DFT results

Formula; Space group; System; Functional; Remark; Net moment [μB/atom]
Fe₅Sb₄; I4/m; -; r²SCAN; -; 1.2
MnCuSrSe₃ (010) surface; P2₁/m; 5.9 Å thick layer; HSE; -; 0.7
VO; -; (11-20) film, about 9 Å thick; GGA-PBEsol; doubtful; 0.1
CuAg₂Co₂; -; slab model of the (001) surface, slab thickness of about 11 Å, indexed in the ordered cell, Ag atoms nearest the surface replaced with Ni; r²SCAN; -; 0.9
Pb₂RuNaO₆ (001) surface; P2₁/c; 16.1 Å thick layer; r²SCAN; -; 0.1
AlNi₈; I4/mmm; -; optPBE-vdW; -; 0.3
Ni₂Pd₂Pt₄FeMn₁₁; I4mm; -; GGA-PBEsol; doubtful; 1.9
NiFeZr₆; Fmmm; -; r²SCAN; -; 0.2